WNi [Cmcm] by DFT (r2SCAN) => lowest optical phonon at the zone centre (negative if imaginary) 79.15 cm⁻¹
BaCoCuP2 (barium cobalt copper phosphide) [I-4m2] by DFT (PBEsol) (remark: without LO-TO splitting) => top optical phonon 347 cm⁻¹
MgAs2O6 [P-31m], uniaxial strain ∥ [11-20]: -2.4%, transverse dimensions constant by DFT (r2SCAN) => lowest optical phonon at the zone centre (negative if imaginary) 197.0 cm⁻¹
Zn2Ge (zinc germanide) [Fm-3m] by DFT (r2SCAN) => density of states within about 0.4 eV of the Fermi level 0.195 states/eV per atom, highest zone-centre vibration of the computed cell 199.1 cm⁻¹